Computed values

We ran r2SCAN+rVV10 on TaOI3 in C2/m and found that its calculated band gap is 1.22 eV.
We ran r2SCAN+rVV10 on monoclinic Al2Te5 in C2/m and found that its density is 4.90 g/cm³, its energy above competing phases is -5 meV/atom and its cohesive energy is 3.24 eV/atom.